First-principles data

PBEsol run on VIr3 (Pm-3m), Fe_Ir defect, 8.33% Fe-doped finished: near-Fermi-level density of states (DOS, window half-width ≈ 0.4 eV) = 0.673 states/eV per atom, near-EF spin polarization = -10.98 %, cell spin magnetic moment = 1.003 Bohr magnetons, largest single-site spin moment (m_max) = 1.188 Bohr magnetons